Calculated properties

ZrS2, freestanding sheet, +1.5% biaxial strain in its plane | PET-OMat-S+D3(BJ) (machine-learned potential) | lowest ω_opt(Γ) (< 0 if imaginary) 131.5 1/cm
MgSn3Zn2O6 (P4mm), on the lattice of CdSn3Zn2O6 | r²SCAN+rVV10 | nearest-neighbor distance averaged over all atoms 2.097 Å | mean bond length between the Mg site and its 4 nearest neighbours 1.966 Å
SnPTe3 (C2/m) | PBE+D2 (remark: doubtful) | density of states within about 0.2 eV of the Fermi energy 0.183 states/eV per atom
ordered InAs0.75P0.25 (P-43m), +2.25% uniaxial strain along [001] | GFN1-xTB (tight binding) | energy difference ΔE with respect to the unstrained lattice 1.331 meV atom⁻¹ | σ_uniaxial (tensile > 0) 0.721 GPa